DFT results

With HISS, we obtain for missing oxygen atom in amorphous In-Ga-Zn oxide with In, Ga and Zn in the atomic ratio 1:1:2 (N = 162 atoms, sample 7) (remark: a learned potential made the glass; not checked against measurements) a depth of the thermodynamic transition level ε(+2/0) below the CBM, using the most stable site for each charge of 0.16 eV.